| formula | space group | system | theory | remark | result |
|---|---|---|---|---|---|
| α-cristobalite SiO2(101) slab bearing 4.9 single silanols (≡Si-OH) per square nanometer of surface | - | band of the O-H stretch of hydrogen-bonded OH bonded to Si (the lower in wavenumber of 2 such; one mode per cell) at the reacting site after the step O-SiH2I* + H2O → O-SiH2(OH)* + HI (earlier: SiH2I2 binds at O-H and loses I as HI), cell area 1.6 nm² | PBEsol | not checked against measurements; the product may have lower forms; rough, from few k-points | infrared intensity per cell, sum of the two in-plane polarizations 1300 km/mol |
| amorphous In-Ga-Zn oxide (In:Ga:Zn = 3:2:1) | - | O atom (bonded to 2 In and 1 Ga at 1.82 to 2.12 Å) (the lower in coupling of 2 such), defect-free, quenched sample 1 | r²SCAN with semicore states | such values missed their lab check; a learned potential made the glass | ¹⁷O quadrupole coupling constant (C_Q) 5.42 MHz |
| Li–Na pair (neutral atoms, isolated) | - | lowest electronic state found, classical scattering, repulsive part of the potential, vs. center-of-mass energy | scalar-relativistic r²SCAN | not checked against measurements | momentum transfer cross-section σ_mt at a collision energy of 100 eV 1.23 Å²; momentum transfer cross-section σ_mt at a collision energy of 300 eV 0.535 Å²; momentum transfer cross-section σ_mt at a collision energy of 1000 eV 0.167 Å²; momentum transfer cross-section σ_mt at a collision energy of 3000 eV 0.0506 Å² |
| diamond cubic Si | Fd-3m | C on Si's site next to interstitial C, charge -1, spin 1/2, about C2v symmetry, nucleus: C with 1 C at 1.44 Å and 2 Si at 1.89 Å, part of the defect and with the most spin | HSE06 | - | smallest-magnitude principal value of the ¹³C hyperfine tensor 13.8 MHz; intermediate-magnitude principal value of the ¹³C hyperfine tensor 15.7 MHz; ¹³C hyperfine tensor eigenvalue with the largest absolute value 178 MHz; core contribution to A_iso(¹³C) -64.5 MHz |
| gas-phase reaction Hf(MeCp)2(CH3)2 + SiH3OH → Hf(OSiH3)(MeCp)2(CH3) + CH4 | - | second reactant: a molecular model of a lone silanol, in its smallest model; surface modeled: silica | ωB97X-D3(BJ) | - | d(Hf–O) of the new bond in the first product 1.98 angstrom; MBO of the newly formed Hf–O bond in product 1 0.91; Hirshfeld atomic charge of hafnium in product 1 0.58 e; length of the new hydrogen–carbon bond in the second reaction product 1.10 angstrom; BO_Mayer(H–C) of the new bond in product 2 1.00 |
| Ir | - | interstitial He (He(i)) diffusion, path: the lowest for long-range travel | PBEsol | this method missed its lab check | migration volume (positive if pressure raises the barrier) 0.7 Å³; biaxial strain sensitivity of the activation energy for migration, (111) plane, tension positive, signed minimum over orientations -142 meV/%; highest slope of migration energy vs. tensile biaxial strain in the (111) plane among hop orientations 89 meV/%; smallest signed change in migration barrier per unit tensile strain over all orientations, uniaxial stress along [100] -20 meV/%; largest (most positive) strain coefficient of the migration energy among orientations, under uniaxial tension along [100] 17 meV/% |
| amorphous Ga2O3 | - | O atom (bonded to 3 Ga; 2.71 Å from the defect) at interstitial H (charge -1; as a hydroxyl; nearest metals Ga at 2.4 Å, Ga at 2.4 Å, Ga at 2.8 Å, Ga at 3.2 Å and Ga at 3.4 Å) | HSE06 on r²SCAN geometries | such values missed their lab check; a learned potential made the glass; metals trap two of the electrons, and in HSE06 such forms are almost never as stable as charge +1; includes a lasting rearrangement of the glass | ¹⁷O quadrupole coupling constant (C_Q) 5.63 MHz |
| single H substituting for one O in amorphous Ga–Zn oxide of composition Ga:Zn = 1:5 | - | averaged over 5 sites with neighbourhood 1 Ga + 2 Zn | HSE06 | a learned potential made the glass; not checked against measurements | reaction energy per H atom for vacancy filling by H2 gas (negative if favourable), vacancy charge 0 empty and +1 filled, E_F at the conduction band minimum -0.24 eV; reaction energy per H atom for vacancy filling by H2 gas (negative if favourable), vacancy charge +2 empty and +1 filled, E_F at the conduction band minimum -0.93 eV |
| interstitial H in amorphous In-Ga-Zn-O with an In:Ga:Zn atomic ratio of 4:1:1 | - | 174-atom supercell, sample 7, E_F at the CBM, referenced to ½H2 | DD-PBE0 | a learned potential made the glass; the activation energy is too high, to judge by measurements; corrected for the glass's own relaxation | sum of the lowest formation energy and the long-range migration barrier, charge +1 0.21 eV |
| hydroxylated m-ZrO2(-111) with 4.5 × 10¹⁴ bridging OH/cm² | - | reaction SiMe2(NMe2)2 → SiMe2(NMe2)* + NMe2* (SiMe2(NMe2)2 = bis(dimethylamino)dimethylsilane), surface cell area 1.33 nm², p = 10 Pa | transition-state theory on r²SCAN+rVV10 | this method missed its lab check on sticking probabilities; a lower path may exist; includes a rearrangement of the surface; the product can fall back, so it assumes a further step that takes 1 s; with estimated vibrations | log10 of the net rate per site in s⁻¹ at 150 °C, ignoring competing reactions -7.0; log10 of the net rate per site in s⁻¹ at 250 °C, ignoring competing reactions -6.1; log10 of the net rate per site in s⁻¹ at 350 °C, ignoring competing reactions -7.3; log10 of the net rate per site in s⁻¹ at 450 °C, ignoring competing reactions -8.6 |
| Pca2_1 HfO2 (101) slab in vacuum (8 cation layers) | - | polar axis [001], (1×2) surface cell of 73 Å² with 1 × (F⁻ adsorbed on the P+ surface, F substituted for O on the P− surface) | r²SCAN+rVV10 | the same calculation in HSE06 missed its lab check; the k-mesh can miss a band edge | bulk-based ionization potential (IP) of the positive polar face 6.43 eV; ionisation potential from the bulk valence band maximum at the negatively polarised face 7.91 eV |
| Ru(0001) with a quarter monolayer of atomic oxygen adsorbed at hcp hollows in a (2×2) arrangement | - | Hf atom (in C6H18HfN3; bonded to 3 N, and to O and 2 Ru of the surface) of the adsorbed product of the step Hf(NMe2)4 → Hf(NMe2)3* + NMe2*, adsorbate coverage of 0.99 per nm² | r²SCAN ΔSCF on r²SCAN+rVV10 geometries | not checked against measurements; the product may have lower forms; less sure for a transition metal in a compound | core-level Hf 4f7/2 binding-energy shift (relative to Hf bonded to 4 N in gaseous Hf(NMe2)4, after adding the adsorbate-free surface's work function) 0.11 eV; initial-state part of the Hf 4f7/2 shift (relative to Hf bonded to 4 N in gaseous Hf(NMe2)4, after adding the adsorbate-free surface's work function) 2.28 eV; final-state (screening) part of the Hf 4f7/2 shift (relative to Hf bonded to 4 N in gaseous Hf(NMe2)4, after adding the adsorbate-free surface's work function) -2.17 eV |